Relaxed structures from a DFT study of these cases:
- a 2-atom Ti cluster on β-Si3N4(10-10) with 4.5 NH2 and 4.5 NH per nm²
- a single Ti adatom on β-Si3N4(10-10) with 4.5 NH2 and 4.5 NH per nm²
- a 3-atom Ti cluster on β-Si3N4(10-10) with 4.5 NH2 and 4.5 NH per nm²
- a 4-atom Ti cluster on β-Si3N4(10-10) with 4.5 NH2 and 4.5 NH per nm²
- a 5-atom Ti cluster on β-Si3N4(10-10) with 4.5 NH2 and 4.5 NH per nm²
- a 6-atom Ti cluster on β-Si3N4(10-10) with 4.5 NH2 and 4.5 NH per nm²

They can include metastable forms and reference structures, such as a clean host or a free molecule. Learned potentials proposed many of the starting structures, and made any amorphous part.

A slab (H30N54Si36Ti, net moment 4 μB), relaxed in r2SCAN+rVV10 with the first 48 atoms held:
121
Lattice="11.5584 0 0 -1.5723 11.451 0 0 0 27.6" pbc="T T F"
H 10.956 0.417 2
H 8.768 2.326 2
H 6.58 4.234 2
H 4.391 6.142 2
H 2.203 8.051 2
H 0.014 9.96 2
H 4.838 0.961 3.159
H 2.649 2.87 3.159
H 0.461 4.778 3.159
H 9.831 6.686 3.159
H 7.642 8.595 3.159
H 5.454 10.504 3.159
Si 10.872 0.317 3.477
Si 8.683 2.225 3.477
Si 6.495 4.134 3.477
Si 4.306 6.042 3.477
Si 2.118 7.951 3.477
Si -0.071 9.859 3.477
N 5.232 0.477 3.956
N 9.247 0.663 3.975
N 3.044 2.386 3.956
N 7.058 2.571 3.975
N 0.855 4.294 3.956
N 4.87 4.48 3.975
N 10.225 6.203 3.956
N 2.681 6.388 3.975
N 8.037 8.111 3.956
N 0.493 8.297 3.975
N 5.848 10.02 3.956
N 9.863 10.205 3.975
N 0.355 1.511 4.179
N 9.725 3.42 4.179
N 7.536 5.328 4.179
N 5.348 7.237 4.179
N 3.159 9.145 4.179
N 0.971 11.054 4.179
Si 1.998 1.186 4.629
Si -0.19 3.095 4.629
Si 9.18 5.004 4.629
Si 6.991 6.912 4.629
Si 4.803 8.82 4.629
Si 2.614 10.729 4.629
Si 6.138 1.516 4.997
Si 3.95 3.425 4.997
Si 1.761 5.333 4.997
Si -0.427 7.242 4.997
Si 8.943 9.15 4.997
Si 6.754 11.059 4.997
N 5.062 2.504 5.948
N 2.869 4.411 5.947
N 0.692 6.325 5.943
N 10.053 8.222 5.948
N 7.262 0.602 5.965
N 7.868 10.144 5.959
N 2.147 1.292 6.343
N 9.292 5.119 6.349
N -0.037 3.23 6.353
N 7.082 6.991 6.355
N 4.901 8.888 6.356
N 2.734 10.806 6.353
Si 3.232 0.337 7.298
Si 1.05 2.251 7.286
Si 10.41 4.176 7.279
Si 8.195 6.066 7.304
Si 6.018 7.971 7.314
Si 3.84 9.878 7.313
Si 7.372 0.722 7.707
Si 5.164 2.621 7.676
Si 2.977 4.537 7.672
Si 0.814 6.464 7.664
Si 10.165 8.341 7.673
Si 7.974 10.269 7.695
N 4.6 4.198 8.143
N 2.433 6.113 8.136
N 0.133 1.141 8.216
N 6.785 2.289 8.179
N 0.243 8.018 8.155
N 9.596 9.89 8.169
N 9.011 0.393 8.251
N 4.099 1.429 8.298
N 9.463 3.132 8.258
N 1.899 3.338 8.339
N -0.252 5.243 8.345
N 9.149 7.101 8.292
N 6.935 9.044 8.285
N 0.753 10.741 8.329
N 4.743 10.959 8.291
N 7.303 5.038 8.371
N 5.139 6.944 8.408
N 2.949 8.844 8.384
Si 10.134 1.627 8.804
Si 7.869 3.459 8.841
Si -0.872 11.07 8.793
Si 5.674 5.348 8.86
H 10.604 5.777 8.872
Si 3.501 7.271 8.869
Si 1.321 9.193 8.875
H 2.359 2.844 9.108
H 4.306 1.095 9.229
H 8.88 7.168 9.266
H 6.843 8.943 9.286
H 4.803 10.726 9.273
Ti 0.259 3.905 10.096
N 10.527 1.92 10.476
N 7.951 3.166 10.534
N 5.604 4.996 10.534
N -0.978 10.949 10.51
N 3.401 7.083 10.577
N 1.311 9.1 10.586
H 11.125 1.184 10.86
H 2.694 6.451 10.941
H 9.958 10.254 10.895
H 7.045 3.161 10.985
H 8.557 3.815 11.039
H 4.727 4.729 10.957
H 2.135 8.634 10.958
H 0.493 8.713 11.036
H -0.102 10.938 11.016
H 9.732 2.1 11.077
H 4.271 6.924 11.06
H 6.25 5.39 11.202

A slab (H30N54Si36Ti, net moment 2 μB), relaxed in r2SCAN+rVV10 with the first 48 atoms held:
121
Lattice="11.5584 0 0 -1.5723 11.451 0 0 0 27.6" pbc="T T F"
H 10.956 0.417 2
H 8.768 2.326 2
H 6.58 4.234 2
H 4.391 6.142 2
H 2.203 8.051 2
H 0.014 9.96 2
H 4.838 0.961 3.159
H 2.649 2.87 3.159
H 0.461 4.778 3.159
H 9.831 6.686 3.159
H 7.642 8.595 3.159
H 5.454 10.504 3.159
Si 10.872 0.317 3.477
Si 8.683 2.225 3.477
Si 6.495 4.134 3.477
Si 4.306 6.042 3.477
Si 2.118 7.951 3.477
Si -0.071 9.859 3.477
N 5.232 0.477 3.956
N 9.247 0.663 3.975
N 3.044 2.386 3.956
N 7.058 2.571 3.975
N 0.855 4.294 3.956
N 4.87 4.48 3.975
N 10.225 6.203 3.956
N 2.681 6.388 3.975
N 8.037 8.111 3.956
N 0.493 8.297 3.975
N 5.848 10.02 3.956
N 9.863 10.205 3.975
N 0.355 1.511 4.179
N 9.725 3.42 4.179
N 7.536 5.328 4.179
N 5.348 7.237 4.179
N 3.159 9.145 4.179
N 0.971 11.054 4.179
Si 1.998 1.186 4.629
Si -0.19 3.095 4.629
Si 9.18 5.004 4.629
Si 6.991 6.912 4.629
Si 4.803 8.82 4.629
Si 2.614 10.729 4.629
Si 6.138 1.516 4.997
Si 3.95 3.425 4.997
Si 1.761 5.333 4.997
Si -0.427 7.242 4.997
Si 8.943 9.15 4.997
Si 6.754 11.059 4.997
N 7.252 0.6 5.949
N 5.062 2.508 5.948
N 2.873 4.418 5.946
N 0.685 6.322 5.941
N 10.058 8.231 5.944
N 7.877 10.145 5.948
N 2.123 1.275 6.361
N -0.065 3.187 6.359
N 9.308 5.104 6.359
N 7.098 6.992 6.352
N 4.912 8.901 6.355
N 2.741 10.818 6.358
Si 3.255 0.364 7.309
Si 1.068 2.285 7.307
Si 10.429 4.187 7.311
Si 8.232 6.09 7.31
Si 6.041 7.987 7.309
Si 3.863 9.9 7.313
Si 7.376 0.735 7.675
Si 5.195 2.654 7.674
Si 3.011 4.564 7.672
Si 0.821 6.458 7.661
Si 10.183 8.362 7.667
Si 7.992 10.266 7.676
N 9.022 0.406 8.139
N 4.644 4.232 8.144
N 2.454 6.142 8.145
N 0.268 8.037 8.118
N 6.832 2.318 8.152
N 9.649 9.948 8.152
N 4.149 1.443 8.305
N 1.974 3.348 8.304
N -0.206 5.246 8.285
N 9.143 7.164 8.277
N 6.949 9.065 8.272
N 4.76 10.981 8.3
N 0.167 1.248 8.382
N 9.537 3.15 8.385
N 7.345 5.059 8.384
N 5.152 6.966 8.392
N 2.966 8.879 8.398
N 0.786 10.776 8.38
Si 10.087 1.572 8.824
Si 1.325 9.192 8.829
Si -0.849 11.131 8.818
Si 7.901 3.486 8.855
Si 5.715 5.39 8.868
Si 3.525 7.298 8.862
H 2.327 2.909 9.144
H 4.469 1.027 9.169
H 0.02 4.895 9.204
H 4.995 10.636 9.224
H 8.972 7.151 9.275
H 6.958 8.924 9.284
N 1.083 8.99 10.531
N 9.99 1.32 10.57
N 7.87 3.224 10.566
N 5.671 5.108 10.568
N 3.477 7.026 10.565
N -0.981 11.039 10.584
H 9.089 1.715 10.872
H 6.941 3.373 10.948
H 0.561 8.193 10.864
H -0.337 10.305 10.899
H 0.93 0.453 11.005
H 4.76 5.329 10.959
H 2.573 7.079 11.007
H 10.697 1.863 11.066
H 8.497 3.839 11.076
H 6.361 5.641 11.089
H 4.148 7.555 11.112
H 1.782 9.279 11.199
Ti 8.507 10.615 11.336

A slab (H30N54Si36Ti, net moment 4 μB), relaxed in PBEsol with the first 48 atoms held:
121
Lattice="11.5584 0 0 -1.5723 11.451 0 0 0 27.6" pbc="T T F"
H 10.956 0.417 2
H 8.768 2.326 2
H 6.58 4.234 2
H 4.391 6.142 2
H 2.203 8.051 2
H 0.014 9.96 2
H 4.838 0.961 3.159
H 2.649 2.87 3.159
H 0.461 4.778 3.159
H 9.831 6.686 3.159
H 7.642 8.595 3.159
H 5.454 10.504 3.159
Si 10.872 0.317 3.477
Si 8.683 2.225 3.477
Si 6.495 4.134 3.477
Si 4.306 6.042 3.477
Si 2.118 7.951 3.477
Si -0.071 9.859 3.477
N 5.232 0.477 3.956
N 9.247 0.663 3.975
N 3.044 2.386 3.956
N 7.058 2.571 3.975
N 0.855 4.294 3.956
N 4.87 4.48 3.975
N 10.225 6.203 3.956
N 2.681 6.388 3.975
N 8.037 8.111 3.956
N 0.493 8.297 3.975
N 5.848 10.02 3.956
N 9.863 10.205 3.975
N 0.355 1.511 4.179
N 9.725 3.42 4.179
N 7.536 5.328 4.179
N 5.348 7.237 4.179
N 3.159 9.145 4.179
N 0.971 11.054 4.179
Si 1.998 1.186 4.629
Si -0.19 3.095 4.629
Si 9.18 5.004 4.629
Si 6.991 6.912 4.629
Si 4.803 8.82 4.629
Si 2.614 10.729 4.629
Si 6.138 1.516 4.997
Si 3.95 3.425 4.997
Si 1.761 5.333 4.997
Si -0.427 7.242 4.997
Si 8.943 9.15 4.997
Si 6.754 11.059 4.997
N 7.263 0.605 5.974
N 5.066 2.508 5.957
N 2.874 4.418 5.954
N 0.696 6.329 5.951
N 10.052 8.222 5.957
N 7.869 10.145 5.969
N 2.156 1.306 6.351
N -0.027 3.239 6.352
N 9.301 5.12 6.353
N 7.081 6.986 6.359
N 4.902 8.885 6.36
N 2.739 10.808 6.358
Si 3.23 0.337 7.305
Si 1.038 2.259 7.304
Si 10.418 4.168 7.293
Si 8.197 6.058 7.311
Si 6.018 7.968 7.324
Si 3.843 9.877 7.322
Si 7.374 0.72 7.723
Si 5.165 2.619 7.691
Si 2.975 4.536 7.685
Si 0.81 6.462 7.677
Si 10.157 8.33 7.69
Si 7.97 10.266 7.712
N 0.127 1.105 8.19
N 6.776 2.28 8.216
N 9.441 3.124 8.247
N 4.596 4.193 8.163
N 2.428 6.106 8.165
N 0.239 8.014 8.173
N 9.586 9.872 8.208
N 9.01 0.39 8.277
N 4.08 1.435 8.339
N 9.154 7.077 8.32
N 6.926 9.041 8.307
N 0.757 10.732 8.341
N 4.73 10.963 8.318
N 1.929 3.308 8.394
N 7.296 5.034 8.38
N -0.252 5.242 8.37
N 5.139 6.944 8.429
N 2.953 8.842 8.402
Si 10.148 1.635 8.802
Si -0.871 11.057 8.812
H 2.588 2.687 8.906
Si 7.865 3.46 8.871
Si 5.673 5.346 8.884
H 10.581 5.804 8.867
Si 3.5 7.269 8.895
Si 1.32 9.185 8.895
H 4.429 0.992 9.192
H 8.867 7.153 9.3
H 6.894 8.883 9.313
H 4.87 10.663 9.282
Ti 0.262 3.79 9.938
N 10.569 1.962 10.477
N -0.947 10.993 10.544
N 7.992 3.189 10.572
N 5.622 4.988 10.567
N 3.395 7.098 10.615
N 1.302 9.086 10.613
H 11.184 1.21 10.853
H 9.946 10.328 10.94
H 7.084 3.255 11.043
H 8.636 3.861 11.023
H 4.727 4.755 10.998
H 2.723 6.417 10.984
H 0.49 8.633 11.038
H 2.151 8.608 10.962
H -0.036 10.854 10.996
H 9.757 2.137 11.081
H 4.29 6.99 11.092
H 6.26 5.445 11.22

A slab (H30N54Si36Ti, net moment 3.5 μB), relaxed in rev-vdW-DF2 with the first 48 atoms held:
121
Lattice="11.5584 0 0 -1.5723 11.451 0 0 0 27.6" pbc="T T F"
H 10.956 0.417 2
H 8.768 2.326 2
H 6.58 4.234 2
H 4.391 6.142 2
H 2.203 8.051 2
H 0.014 9.96 2
H 4.838 0.961 3.159
H 2.649 2.87 3.159
H 0.461 4.778 3.159
H 9.831 6.686 3.159
H 7.642 8.595 3.159
H 5.454 10.504 3.159
Si 10.872 0.317 3.477
Si 8.683 2.225 3.477
Si 6.495 4.134 3.477
Si 4.306 6.042 3.477
Si 2.118 7.951 3.477
Si -0.071 9.859 3.477
N 5.232 0.477 3.956
N 9.247 0.663 3.975
N 3.044 2.386 3.956
N 7.058 2.571 3.975
N 0.855 4.294 3.956
N 4.87 4.48 3.975
N 10.225 6.203 3.956
N 2.681 6.388 3.975
N 8.037 8.111 3.956
N 0.493 8.297 3.975
N 5.848 10.02 3.956
N 9.863 10.205 3.975
N 0.355 1.511 4.179
N 9.725 3.42 4.179
N 7.536 5.328 4.179
N 5.348 7.237 4.179
N 3.159 9.145 4.179
N 0.971 11.054 4.179
Si 1.998 1.186 4.629
Si -0.19 3.095 4.629
Si 9.18 5.004 4.629
Si 6.991 6.912 4.629
Si 4.803 8.82 4.629
Si 2.614 10.729 4.629
Si 6.138 1.516 4.997
Si 3.95 3.425 4.997
Si 1.761 5.333 4.997
Si -0.427 7.242 4.997
Si 8.943 9.15 4.997
Si 6.754 11.059 4.997
N 7.263 0.603 5.977
N 5.062 2.504 5.96
N 2.871 4.412 5.955
N 0.691 6.324 5.954
N 10.054 8.223 5.958
N 7.868 10.145 5.972
N 2.15 1.296 6.354
N -0.033 3.237 6.361
N 9.297 5.126 6.358
N 7.079 6.991 6.364
N 4.893 8.884 6.367
N 2.73 10.8 6.365
Si 3.232 0.338 7.319
Si 1.048 2.258 7.302
Si 10.415 4.182 7.298
Si 8.197 6.071 7.323
Si 6.017 7.973 7.333
Si 3.84 9.877 7.339
Si 7.378 0.727 7.729
Si 5.173 2.627 7.697
Si 2.986 4.546 7.685
Si 0.823 6.473 7.68
Si 10.173 8.345 7.692
Si 7.978 10.272 7.719
N 0.137 1.145 8.241
N 6.792 2.295 8.21
N 4.608 4.206 8.166
N 2.442 6.119 8.156
N 0.257 8.03 8.17
N 9.603 9.894 8.2
N 9.017 0.399 8.286
N 4.092 1.439 8.335
N 9.464 3.141 8.284
N 9.161 7.096 8.326
N 6.939 9.042 8.314
N 4.743 10.965 8.321
N 1.912 3.336 8.387
N 7.306 5.049 8.406
N -0.24 5.246 8.383
N 0.76 10.752 8.378
N 5.143 6.957 8.45
N 2.961 8.856 8.45
Si 10.141 1.64 8.84
Si -0.87 11.077 8.84
Si 7.873 3.471 8.887
Si 5.677 5.359 8.911
H 10.605 5.794 8.901
Si 3.502 7.271 8.918
Si 1.323 9.201 8.935
H 2.494 2.757 9.013
H 4.343 1.067 9.253
H 8.833 7.22 9.287
H 6.831 8.949 9.325
H 4.811 10.727 9.311
Ti 0.287 3.847 10.056
N 10.554 1.978 10.524
N 7.956 3.177 10.591
N 5.611 4.985 10.591
N 3.317 7.019 10.616
N -0.997 10.976 10.566
N 1.27 9.11 10.655
H 11.136 1.218 10.918
H 2.714 6.257 10.946
H 7.033 3.185 11.031
H 4.694 4.802 11
H 2.016 8.501 11.016
H 9.928 10.279 10.957
H 9.737 2.157 11.117
H 8.542 3.863 11.09
H 0.388 8.799 11.066
H -0.119 10.978 11.09
H 6.203 5.503 11.243
H 4.111 7.158 11.238

A slab (H30N54Si36Ti2, net moment 2 μB), relaxed in r2SCAN+rVV10 with the first 48 atoms held:
122
Lattice="11.5584 0 0 -1.5723 11.451 0 0 0 27.6" pbc="T T F"
H 10.956 0.417 2
H 8.768 2.326 2
H 6.58 4.234 2
H 4.391 6.142 2
H 2.203 8.051 2
H 0.014 9.96 2
H 4.838 0.961 3.159
H 2.649 2.87 3.159
H 0.461 4.778 3.159
H 9.831 6.686 3.159
H 7.642 8.595 3.159
H 5.454 10.504 3.159
Si 10.872 0.317 3.477
Si 8.683 2.225 3.477
Si 6.495 4.134 3.477
Si 4.306 6.042 3.477
Si 2.118 7.951 3.477
Si -0.071 9.859 3.477
N 5.232 0.477 3.956
N 9.247 0.663 3.975
N 3.044 2.386 3.956
N 7.058 2.571 3.975
N 0.855 4.294 3.956
N 4.87 4.48 3.975
N 10.225 6.203 3.956
N 2.681 6.388 3.975
N 8.037 8.111 3.956
N 0.493 8.297 3.975
N 5.848 10.02 3.956
N 9.863 10.205 3.975
N 0.355 1.511 4.179
N 9.725 3.42 4.179
N 7.536 5.328 4.179
N 5.348 7.237 4.179
N 3.159 9.145 4.179
N 0.971 11.054 4.179
Si 1.998 1.186 4.629
Si -0.19 3.095 4.629
Si 9.18 5.004 4.629
Si 6.991 6.912 4.629
Si 4.803 8.82 4.629
Si 2.614 10.729 4.629
Si 6.138 1.516 4.997
Si 3.95 3.425 4.997
Si 1.761 5.333 4.997
Si -0.427 7.242 4.997
Si 8.943 9.15 4.997
Si 6.754 11.059 4.997
N 5.072 2.514 5.95
N 2.875 4.415 5.939
N 0.692 6.328 5.948
N 7.87 10.139 5.936
N 7.25 0.6 5.952
N 10.062 8.227 5.952
N 2.117 1.284 6.359
N -0.062 3.2 6.359
N 9.293 5.102 6.359
N 7.08 6.982 6.355
N 4.898 8.894 6.356
N 2.729 10.822 6.36
Si 3.239 0.372 7.312
Si 1.05 2.276 7.318
Si 10.428 4.19 7.312
Si 8.236 6.101 7.311
Si 6.049 8.009 7.302
Si 3.859 9.914 7.31
Si 7.386 0.728 7.682
Si 5.205 2.64 7.676
Si 3.004 4.55 7.655
Si 0.821 6.476 7.673
Si 10.186 8.368 7.682
Si 7.998 10.271 7.66
N 9.028 0.4 8.129
N 4.645 4.229 8.131
N 2.474 6.138 8.116
N 9.636 9.95 8.129
N 6.843 2.312 8.182
N 0.275 8.053 8.173
N 4.158 1.438 8.307
N 1.982 3.339 8.291
N -0.208 5.26 8.274
N 9.143 7.162 8.296
N 6.96 9.071 8.259
N 4.761 10.979 8.305
N 0.156 1.252 8.401
N 9.537 3.159 8.387
N 7.336 5.073 8.391
N 5.162 6.995 8.434
N 2.958 8.888 8.386
N 0.764 10.804 8.386
Si 5.704 5.397 8.822
Si 3.502 7.322 8.826
Si 10.066 1.573 8.855
Si 7.903 3.505 8.863
Si 1.33 9.238 8.869
Si -0.877 11.115 8.854
H 4.507 0.991 9.145
H 2.265 2.942 9.175
H 5.001 10.591 9.216
H -0.344 5.203 9.272
H 8.816 7.272 9.251
H 6.936 8.886 9.278
N 9.783 1.382 10.538
N -1.004 10.788 10.54
N 7.739 3.493 10.593
N 5.595 5.288 10.584
N 3.417 7.158 10.581
N 1.359 9.07 10.595
H 9.46 0.483 10.882
H 6.32 4.616 10.889
H 4.718 4.877 10.892
H 3.12 6.224 10.854
H 2.662 7.776 10.91
H 9.645 10.5 10.88
H 7.987 2.591 10.987
H 8.364 4.168 11.026
H 0.45 9.255 11.006
H 2.02 9.711 11.026
H 10.389 1.817 11.217
Ti 5.595 7.476 11.196
H -0.588 11.431 11.2
Ti 6.396 9.087 11.875

A slab (H30N54Si36Ti2, net moment 6 μB), relaxed in r2SCAN+rVV10 with the first 48 atoms held:
122
Lattice="11.5584 0 0 -1.5723 11.451 0 0 0 27.6" pbc="T T F"
H 10.956 0.417 2
H 8.768 2.326 2
H 6.58 4.234 2
H 4.391 6.142 2
H 2.203 8.051 2
H 0.014 9.96 2
H 4.838 0.961 3.159
H 2.649 2.87 3.159
H 0.461 4.778 3.159
H 9.831 6.686 3.159
H 7.642 8.595 3.159
H 5.454 10.504 3.159
Si 10.872 0.317 3.477
Si 8.683 2.225 3.477
Si 6.495 4.134 3.477
Si 4.306 6.042 3.477
Si 2.118 7.951 3.477
Si -0.071 9.859 3.477
N 5.232 0.477 3.956
N 9.247 0.663 3.975
N 3.044 2.386 3.956
N 7.058 2.571 3.975
N 0.855 4.294 3.956
N 4.87 4.48 3.975
N 10.225 6.203 3.956
N 2.681 6.388 3.975
N 8.037 8.111 3.956
N 0.493 8.297 3.975
N 5.848 10.02 3.956
N 9.863 10.205 3.975
N 0.355 1.511 4.179
N 9.725 3.42 4.179
N 7.536 5.328 4.179
N 5.348 7.237 4.179
N 3.159 9.145 4.179
N 0.971 11.054 4.179
Si 1.998 1.186 4.629
Si -0.19 3.095 4.629
Si 9.18 5.004 4.629
Si 6.991 6.912 4.629
Si 4.803 8.82 4.629
Si 2.614 10.729 4.629
Si 6.138 1.516 4.997
Si 3.95 3.425 4.997
Si 1.761 5.333 4.997
Si -0.427 7.242 4.997
Si 8.943 9.15 4.997
Si 6.754 11.059 4.997
N 7.248 0.593 5.948
N 5.066 2.512 5.937
N 2.886 4.42 5.943
N 0.69 6.318 5.951
N 10.056 8.225 5.951
N 7.864 10.137 5.952
N 2.14 1.317 6.365
N -0.077 3.2 6.361
N 9.278 5.089 6.355
N 7.09 6.985 6.352
N 4.907 8.895 6.352
N 2.737 10.827 6.355
Si 3.212 0.33 7.298
Si 1.024 2.249 7.305
Si 10.392 4.169 7.313
Si 8.204 6.066 7.31
Si 6.018 7.962 7.309
Si 3.838 9.875 7.306
Si 5.199 2.633 7.648
Si 7.372 0.714 7.676
Si 2.998 4.579 7.659
Si 0.811 6.462 7.682
Si 10.166 8.354 7.683
Si 7.975 10.262 7.685
N 6.81 2.292 8.125
N 8.993 0.389 8.173
N 4.603 4.171 8.168
N 2.448 6.127 8.16
N 0.239 8.018 8.168
N 9.604 9.923 8.163
N 0.125 1.208 8.333
N 4.139 1.411 8.331
N 1.942 3.341 8.345
N -0.202 5.203 8.304
N 9.139 7.12 8.286
N 2.934 8.847 8.345
N 6.917 9.052 8.283
N 0.74 10.747 8.327
N 4.715 10.98 8.299
N 9.499 3.139 8.377
N 7.315 5.034 8.386
N 5.133 6.916 8.364
H 4.725 0.806 8.918
Si 10.073 1.562 8.875
Si 7.867 3.451 8.862
H 1.227 3.855 8.874
Si 5.682 5.356 8.874
Si 3.523 7.311 8.908
Si 1.32 9.189 8.863
Si -0.875 11.091 8.86
H -0.6 5.402 9.213
H 4.918 10.645 9.233
H 8.913 7.152 9.27
H 6.873 8.913 9.283
Ti 3.135 2.459 10.04
N 7.774 3.095 10.536
N 10.106 1.329 10.57
N 5.528 5.146 10.556
N 3.579 7.301 10.602
N 1.308 8.972 10.559
N -0.896 10.82 10.551
H 6.853 2.913 10.919
H 4.964 4.385 10.943
H 9.254 1.597 11.045
H 4.147 6.566 11.004
H 0.416 9.221 10.975
H 9.75 10.975 10.965
H 10.917 1.704 11.05
H 2.709 7.448 11.094
H 2.037 9.477 11.052
H -0.217 11.389 11.063
H 8.31 3.652 11.188
H 6.264 5.412 11.191
Ti 3.745 1.898 12.462

A slab (H30N54Si36Ti2, net moment 2 μB), relaxed in r2SCAN+rVV10 with the first 48 atoms held:
122
Lattice="11.5584 0 0 -1.5723 11.451 0 0 0 27.6" pbc="T T F"
H 10.956 0.417 2
H 8.768 2.326 2
H 6.58 4.234 2
H 4.391 6.142 2
H 2.203 8.051 2
H 0.014 9.96 2
H 4.838 0.961 3.159
H 2.649 2.87 3.159
H 0.461 4.778 3.159
H 9.831 6.686 3.159
H 7.642 8.595 3.159
H 5.454 10.504 3.159
Si 10.872 0.317 3.477
Si 8.683 2.225 3.477
Si 6.495 4.134 3.477
Si 4.306 6.042 3.477
Si 2.118 7.951 3.477
Si -0.071 9.859 3.477
N 5.232 0.477 3.956
N 9.247 0.663 3.975
N 3.044 2.386 3.956
N 7.058 2.571 3.975
N 0.855 4.294 3.956
N 4.87 4.48 3.975
N 10.225 6.203 3.956
N 2.681 6.388 3.975
N 8.037 8.111 3.956
N 0.493 8.297 3.975
N 5.848 10.02 3.956
N 9.863 10.205 3.975
N 0.355 1.511 4.179
N 9.725 3.42 4.179
N 7.536 5.328 4.179
N 5.348 7.237 4.179
N 3.159 9.145 4.179
N 0.971 11.054 4.179
Si 1.998 1.186 4.629
Si -0.19 3.095 4.629
Si 9.18 5.004 4.629
Si 6.991 6.912 4.629
Si 4.803 8.82 4.629
Si 2.614 10.729 4.629
Si 6.138 1.516 4.997
Si 3.95 3.425 4.997
Si 1.761 5.333 4.997
Si -0.427 7.242 4.997
Si 8.943 9.15 4.997
Si 6.754 11.059 4.997
N 7.251 0.595 5.948
N 5.063 2.5 5.945
N 2.878 4.412 5.922
N 0.69 6.327 5.928
N 10.063 8.23 5.948
N 7.867 10.133 5.947
N 2.114 1.292 6.356
N -0.048 3.232 6.368
N 9.303 5.115 6.37
N 7.083 7.001 6.364
N 4.895 8.897 6.364
N 2.72 10.813 6.36
Si 3.237 0.37 7.309
Si 1.056 2.285 7.322
Si 10.435 4.193 7.334
Si 8.223 6.095 7.319
Si 6.031 7.997 7.326
Si 3.85 9.907 7.32
Si 3.035 4.547 7.62
Si 0.812 6.496 7.63
Si 7.388 0.751 7.675
Si 5.205 2.646 7.667
Si 10.184 8.39 7.673
Si 7.997 10.292 7.674
N 9.024 0.421 8.138
N 4.657 4.237 8.098
N 2.455 6.134 8.053
N 0.274 8.058 8.14
N 9.634 9.958 8.149
N 6.837 2.332 8.153
N 4.144 1.452 8.28
N 1.969 3.385 8.301
N 9.173 7.147 8.3
N 6.971 9.059 8.289
N 4.776 10.981 8.281
N 0.162 1.248 8.37
N 9.526 3.158 8.371
N 7.332 5.079 8.407
N -0.193 5.278 8.361
N 5.145 6.975 8.44
N 2.969 8.88 8.427
N 0.779 10.8 8.392
Si 10.095 1.584 8.87
Si 7.907 3.495 8.88
Si 5.696 5.377 8.874
Si 3.499 7.284 8.854
Si 1.329 9.229 8.87
Si -0.856 11.128 8.867
H 10.711 5.708 9.014
H 2.193 3.013 9.25
H 8.788 7.325 9.218
H 4.02 1.396 9.282
H 6.684 9.148 9.253
H 4.587 10.978 9.273
Ti 1.567 4.979 10.14
N 5.517 5.024 10.54
N 3.13 6.842 10.506
N 10.031 1.276 10.558
N 7.891 3.233 10.578
N 1.277 8.984 10.58
N -0.918 10.851 10.565
H 4.64 4.631 10.874
H 2.427 7.473 10.909
H 9.716 11.061 10.932
H 9.119 1.476 10.955
H 7.016 3.483 11.02
H 0.348 9.15 10.96
H 10.728 1.804 11.085
H 8.663 3.659 11.081
H 1.915 9.585 11.092
H -0.262 11.42 11.092
H 3.886 6.704 11.16
H 6.006 5.532 11.26
Ti 1.256 3.932 11.784
